gaseous VCl3(NEt2), name: trichloro(diethylamido)vanadium by ωB97M-V//ωB97X-D3(BJ) (remark: spin-contaminated; the ion is at best metastable) → energy change of the cation on relaxation from the neutral geometry -0.25 eV
gaseous IrCp(CO)(thf), name: carbonyl(cyclopentadienyl)(tetrahydrofuran)iridium by ωB97M-V//ωB97X-D3(BJ) → energy change of the cation on relaxation from the neutral geometry -0.34 eV